Compound & Space group & Method & Result \\
\hline
ThIr$_{2}$BeSi & P4/nmm & r2SCAN & magnetic moment per atom 0.0 Bohr magnetons per atom \\
Li2B2H7(BH4) & P1 & PBE & formation enthalpy -0.2 eV atom⁻¹ \\